Calculated properties

Crystal & Symmetry & System & Method & Remark & Density of states within about 0.4 eV of the Fermi energy [states/eV per atom] \\
\hline
tetragonal PdAg8 & I4/mmm & - & r²SCAN+rVV10 & - & 0.215 \\
Mo2Ga2C & P63/mmc & - & HSE06 & - & 0.299 \\
monoclinic Hf2Pt3Se5Te5 & Cm & As_Se center (site 1 of 5), sublattice concentration 1/10 & r²SCAN+D3(BJ) & - & 0.166 \\
tetragonal ScTiPd6 & P4/mmm & Pd_Ti (q = 0) center, simulation box of 32 atoms & TM & doubtful & 0.775 \\